DFT results

Q: What does r²SCAN+rVV10 give for monoclinic TlGaS2 [C2/c]?
A: The hole effective mass mh* normal to the (001) plane is 0.20 m₀, the m*h,a is 0.76 m₀ and the hole mass along the b-axis is 0.76 m₀.

Q: What does r²SCAN+rVV10 give for Cs2ScBr5 [I4mm]?
A: The mh (∥ ab) is 1.7 m₀ and the hole effective mass along the c axis is 23 m₀.

Task: estimate the r²SCAN+rVV10 result for SrAg2ZrCl8 [P-1].
Answer: hole effective mass at 11° from the c axis 3.0 m₀, mh* at 28° from [1−10] 5.7 m₀ and mh* at 20° from [110] 30 m₀

Q: What does r2SCAN give for Cr2Se3 [R-3c]?
A: The mh (∥ ab) is 0.46 m₀ and the hole effective mass along the c axis is 0.31 m₀.

Q: What does r²SCAN+rVV10 give for C15H19ClO3 [P-1]?
A: The mh* at 2° from [101] is 36 m₀.

Q: What does r2SCAN give for AlOF [P21/c]?
A: The hole effective mass along the c axis is 3.0 m₀ and the hole mass along the b-axis is 5.2 m₀.

Q: What does r²SCAN+rVV10 give for GaInAg2Se4 [I-4]?
A: The mh (∥ ab) is 0.86 m₀ and the hole effective mass along the c axis is 0.40 m₀.

Task: estimate the r2SCAN result for SrMoN3 [P1].
Answer: hole mass 19° off the bc-plane normal 1.1 m₀, mh* at 6° from [1−1−1] 1.5 m₀ and mh* at 3° from [01−1] 34 m₀